Simulation summary

Formula & Symmetry & Case & Method & Remark & Result \\
\hline
the product complex of the gas-phase abstraction Cu(iPr-amd) + NH2 → Cu(CH3CH(CH3)NC(CH3)NC(CH3)CH3) + NH3 & - & doublet; iPr-amd: N,N'-diisopropylacetamidinate & ωB97X-D3(BJ) & - & r(C–H) of the scissile bond 3.33 Å; Mayer bond order for the carbon–hydrogen bond that undergoes cleavage in the reaction 0.00; nitrogen–hydrogen distance for the bond that the reaction forms 1.02 Å; N-H MBO (bond formed on reaction) 0.96 \\
In-Zn-O in the amorphous phase (In:Zn at. ratio 5:1) & - & In atom (bonded to 5 O at 2.07 to 2.22 Å) (the higher in coupling of 2 such), defect-free, quenched sample 7 & DFT-r2SCAN & such values missed their lab check, which had only other elements; a learned potential made the glass & ¹¹⁵In C_Q 369 MHz; quadrupole asymmetry parameter η 0.38 \\
As on Ga's site with added H near the interface of Al2O3 on As-terminated In0.5Ga0.5As(001) & - & 5.5 Å into the In0.5Ga0.5As from interface 1, the upper As-terminated (001) face of In0.5Ga0.5As against Al2O3 & DFT-HSE06 & one site in one model; the passivant doesn't stay bonded at the defect; not checked against measurements & H binding energy (positive if bound) relative to interstitial H 9.1 Å into In$_{0.5}$Ga$_{0.5}$As, Fermi level at the In$_{0.5}$Ga$_{0.5}$As VBM 0.32 eV; binding energy of H (positive for bound) referenced to the H interstitial 9.1 Å deep in In$_{0.5}$Ga$_{0.5}$As, E$_{F}$ at midgap of In$_{0.5}$Ga$_{0.5}$As 0.63 eV; E$_{bind}$(H) w.r.t. H_i 9.1 Å into In$_{0.5}$Ga$_{0.5}$As, positive if bound, E$_{F}$ at CBM(In$_{0.5}$Ga$_{0.5}$As) 0.63 eV \\
Ga-Zn-O in the amorphous phase (Ga:Zn at. ratio 1:2) & - & Zn atom (bonded to 4 O; 3.27 Å from the defect) at an O vacancy with one H 4.0 Å away (charge -1; as H on metal; the missing O was bonded to 1 Ga and 2 Zn; the metals nearest to the vacant site are Zn at 1.4 Å, Zn at 1.7 Å, Ga at 2.1 Å, Ga at 3.1 Å and Zn at 3.2 Å) & LAK on r²SCAN geometries & such values missed their lab check; a learned potential made the glass; metals trap two of the electrons, and in HSE06 such forms are almost never as stable as charge +1 & ⁶⁷Zn NQCC (C_Q) -14.2 MHz \\
tetragonal (P42/nmc) phase of Hf$_{0.5}$Zr$_{0.5}$O$_{2}$ with cation-site Al on 6.25% of cation sites and anion-site F on 3.12% of anion sites & - & stress-free, one quasi-random Hf15Zr15Al2O62F2 cell & HSE06 on r²SCAN+rVV10 geometries & the same calculation in r2SCAN+rVV10 missed its lab check & energy relative to the polar orthorhombic Pca2_1 phase 23.2 meV per formula unit \\
bare Mo(110) & - & band of the antisymmetric Si-C stretch of CH3 bonded to Mo and Si (one mode per cell) at the reacting site after the step SiHMe3 → SiMe3* + H*, 1.1 nm² cell & DFT-PBEsol & not checked against measurements; the product may have lower forms & out-of-plane IR intensity per cell 0.0 km/mol \\
a-In–Ga–Zn–O with cation ratio In:Ga:Zn = 2:1:2 & - & Ga atom (with a share of the trapped electrons; neighbours O at 1.85, 1.85 and 1.91 Å; nearest metal Zn at 2.72 Å; 1.6 Å from the defect) at an O vacancy (charge 0; the missing O was bonded to 1 In, 1 Ga and 1 Zn; nearest metals Ga at 1.6 Å, In at 1.6 Å, Zn at 2.0 Å, In at 3.3 Å and Zn at 3.4 Å) & r²SCAN ΔSCF & not checked against measurements; a learned potential made the glass & Ga 2p binding energy relative to the average for gallium in the defect-free film -0.08 eV \\
reaction SiH3N(CH3)2* → N(CH3)2* + SiH3* on Si-terminated NiSi2(111) precovered with 3.5 N(CH3)2 per nm² & - & 1.15 nm² cell & rev-vdW-DF2 & this method missed its lab check on clean surfaces' barriers; the layer rearranges into a higher form than its reference, and a lower one may exist; it binds differently on the clean surface; the clean surface's value is doubtful & TS energy shift, covered minus clean surface, gas-referenced 1.51 eV \\
amorphous HfO$_{2}$ film on amorphous InGaZnO$_{4}$ & - & In atom (bonded to 5 O at 2.06 to 2.44 Å and 1 F at 2.11 Å; bonded to the added F; 1.6 Å into the amorphous InGaZnO4 from the interface) at an O vacancy with added F (charge +1; 0.9 Å into the amorphous InGaZnO4 from the interface) in a stack & HSE06 ΔSCF & atoms' shifts narrowly missed their lab check; one small model of the interface; includes a wider rearrangement of the stack & defect-induced shift in the In 3d binding energy of the same atom 0.22 eV \\
TiN (titanium nitride) & Fm-3m & V_Ti–C complex, C next to 1 N, host N displaced off the lattice sites, including the vacancy's formation, C taken from diamond, removed Ti referred to the pure element & DFT-r2SCAN & not checked against measurements & heat of solution without zero-point correction 7.47 eV \\
GaAs (110) surface, bare before adsorption, with 17.7 × 10¹⁴ H atoms/cm² adsorbed & - & 1.35 nm² cell & r²SCAN+rVV10 & a rebuilt layer, which a real surface needn't reach & average Bader charge on added H atoms coordinated to 1 As -0.21 e; mean H-As bond length for added hydrogen bonded to 1 As 1.509 Å \\
outward Cl diffusion at CoSi$_{2}$(110) (Co/Si termination) & - & 1.2 Cl atoms/nm², from its most stable site up to 2.15 Å deep to that on the surface & BEEF-vdW on rescaled rev-vdW-DF2 geometries & not checked against measurements; metastable, as a structure with a displaced host atom lies over 1 eV lower; a lower route may have been missed; the saddle leads to a state with a displaced host atom; not the effective barrier, as the route passes a lower minimum that would trap the atom & energy of the saddle point relative to the starting site, without zero-point energy -0.01 eV \\
AlAs (F-43m) with S on 6.25% of the As sites (1.4×10²¹ cm⁻³) & - & periodic array of neutral dopants, at the undoped r2SCAN lattice, no spin-orbit coupling & TASK on r²SCAN geometries & the same calculation in HSE06 missed its lab check & theoretical E$_{g}$(doped) − E$_{g}$(undoped), taken between host-like band edges -0.030 eV \\
cubic Y$_{2}$O$_{3}$ & - & point defect Sn$_{Y}$, on the Y site with 6 O neighbours at a mean 2.28 Å, net spin 1 μB at charge -2 and 0 μB at charge -3 & DFT-r2SCAN & one charge is never the lowest (negative U); this method missed its lab check & trap level E$_{t}$ − E$_{v}$ (3-/2-) 4.57 eV; trap depth E$_{c}$ − E$_{t}$ (3-/2-) 0.10 eV \\
gaseous CuCl(NMe3) & - & name: chloro(trimethylamine)copper & ωB97M-V//ωB97X-D3(BJ) & not checked against measurements; the ion is at best metastable; a dipole-bound anion wouldn't show in this basis & EA (adiabatic, anion made up of loosely associated fragments) -0.34 eV \\
MgO (magnesium oxide) & - & Ti$_{Mg}$–B$_{Mg}$, charge +3 & DFT-r2SCAN & such values missed their lab check & initial-state E$_{B}$(defective) − E$_{B}$(pristine) for O 1s, averaged over 2 atoms 3.6 Å from the defect center 1.62 eV; O 1s initial-state CLS (binding-energy scale, perfect-crystal reference) of one atom at a distance of 4.4 Å from the defect centre 1.08 eV \\
SiO$_{2}$ on the basal planes of 4H-SiC & - & Si atom (bonded to 4 C at 1.74 to 1.90 Å; 2.8 Å from the defect's centre; 3.7 Å into the 4H-SiC from the interface at the Si face (0001) of 4H-SiC) at a Si vacancy (charge +1; spin moment 1 μB; 5.8 Å into the 4H-SiC from the interface at the Si face (0001) of 4H-SiC) in a stack & r²SCAN ΔSCF on HSE06 geometries & atoms' shifts narrowly missed their lab check; one small model of the interface; the mean of any spin-split line; atoms move off their sites; the frozen core made Si's shifts 12% too large in test molecules & defect-induced shift in the Si 2p binding energy of the same atom 0.50 eV \\
Pca2_1 ZrO$_{2}$ (100) slab in vacuum (6 cation layers) & - & polar axis c, 1×2 cell, bare, doped with 1 Al for Zr and 1 F for O per 51 Å² cell, dopants in the outermost cation layer & r²SCAN+rVV10 & not checked against measurements; the doped film is only metastable & ⟨ECoN⟩ of Al 3.9; avg. bond length (Al) 1.773 Å; mean Al Bader charge 2.48 e; mean F–cation coordination number 1; avg. bond length (F) 1.930 Å; mean F Bader charge -0.72 e \\
In-Zn-O in the amorphous phase (In:Zn at. ratio 2:1) & - & Zn atom (bonded to 4 O at 1.94 to 2.07 Å), defect-free, quenched sample 3 & HSE06 on r²SCAN geometries & such values missed their lab check; a learned potential made the glass & ⁶⁷Zn NQCC (C_Q) 9.7 MHz \\
elementary step Ni(CH$_{2}$CHCH$_{2}$)$_{2}$* → Ni(CH$_{2}$CHCH$_{2}$)(CH$_{2}$CHCH)* + H* on δ-phase Ni$_{2}$Si(100) in the b < a < c axis setting (Ni termination) with Si pre-adsorbed at 13.4 per nm² & - & 1.05 nm² cell & r²SCAN+rVV10//rev-vdW-DF2 & the same calculation in rev-vdW-DF2 missed its lab check on clean surfaces' barriers; the surface itself rearranges; it binds differently on the clean surface & TS energy shift, covered minus clean surface, gas-referenced 0.51 eV \\
a 3-atom Co cluster on hydroxylated monoclinic HfO2(-111), with 2.3 terminal OH and 2.3 bridging OH per nm² & - & lowest form found, unreacted with the surface & DFT-PBEsol & the same calculation in r2SCAN+rVV10 missed its lab check; rests on an intact structure that is metastable against reacting with the surface & energy gain per atom on clustering of isolated adatoms (positive if clustering is favourable) 0.61 eV; adatom detachment energy (one atom, final state an isolated adatom) 1.30 eV; E/atom above the bulk metal 2.34 eV; E$_{bind}$ per atom, free-atom reference (positive = stable) 3.48 eV \\
In-Ga-O in the amorphous phase (In:Ga at. ratio 1:5) & - & O atom (bonded to 1 In and 3 Ga; 2.37 Å from the defect) at interstitial H (charge -1; as H on metal; nearest metals Ga at 1.7 Å, In at 1.8 Å, Ga at 2.3 Å, In at 2.8 Å and Ga at 3.6 Å) & DFT-r2SCAN & such values missed their lab check; a learned potential made the glass; usually not the lowest form at this charge & nuclear quadrupole coupling constant C_Q of ¹⁷O 2.83 MHz; quadrupole asymmetry parameter η 0.75 \\
product adduct in the gas-phase ligand-exchange reaction of ReCl$_{5}$ with AlH(CH$_{3}$)$_{2}$ to give ReHCl$_{4}$ and Al(CH$_{3}$)$_{2}$Cl & - & triplet & ωB97X-D3(BJ) & - & aluminum–chlorine distance for the bond that the reaction forms 2.31 Å; Al-Cl MBO (bond formed on reaction) 0.61 \\
InP (indium phosphide) & F-43m & Be interstitial at the In-core 90° Shockley partial dislocation, Burgers vector 1/6⟨112⟩, line along ⟨110⟩, glide plane (111), core structure: glide set, with the double-period reconstruction, one defect per 16.7 Å of line & dielectric-dependent r²SCAN hybrid on r²SCAN geometries & the same calculation in r2SCAN missed its lab check in Si; the clean core has a lower form, which was corrected for; the core shifts or is rebuilt, so it depends on the defects' spacing; includes the potential of a charged line, which depends on the cell & binding energy to the dislocation in charge state +2 (positive = attractive) 1.49 eV \\